clean Mo(110) surface, reaction Mo(PhEt)2 → C16H19Mo* + H* (by C-H scission; Mo(PhEt)2 = bis(ethylbenzene)molybdenum), surface cell area 1.12 nm²; r2SCAN+rVV10 (remark: crowded by its periodic images); dTS(C–H) of the bond cleaved in the reaction: 1.47 Å; lower limit on the imaginary-mode wavenumber at the TS: 814 cm^-1; ΔZPE‡ relative to the separated reactants: -0.38 eV
clean Cu(111) surface, reaction HfCp2Cl2 → C10H9Cl2Hf* + H* (by C-H scission; HfCp2Cl2 = dichlorobis(cyclopentadienyl)hafnium), surface cell area 0.88 nm²; r2SCAN+rVV10; dTS(C–H) of the bond cleaved in the reaction: 1.64 Å; lower limit on the imaginary-mode wavenumber at the TS: 911 cm^-1; ΔZPE‡ relative to the separated reactants: -0.21 eV
clean Ru(0001) surface, reaction PhNMe2 → C8H10N* + H* (by C-H scission; PhNMe2 = N,N-dimethylaniline), surface cell area 1.01 nm²; r2SCAN+rVV10; dTS(C–H) of the bond cleaved in the reaction: 1.44 Å; lower limit on the imaginary-mode wavenumber at the TS: 930 cm^-1; ΔZPE‡ relative to the separated reactants: -0.20 eV
otherwise H-terminated GaN(0001)-(2×2) with N adatoms, reaction C2H5* + H* → C2H6(g) (recombinative desorption) at an adatom and the nearest rest atom (N-C2H5 and Ga-H), 1.05 nm² supercell; r2SCAN+rVV10 (remark: the reference surface relaxed to a lower form); TS distance between the C and H atoms that become bonded: 1.77 Å; d(N–C) at the TS (bond cleaved): 3.64 Å; d(Ga–H) at the TS (bond cleaved): 1.65 Å; lower bound on ν‡ (imaginary mode, absolute value): 506 cm^-1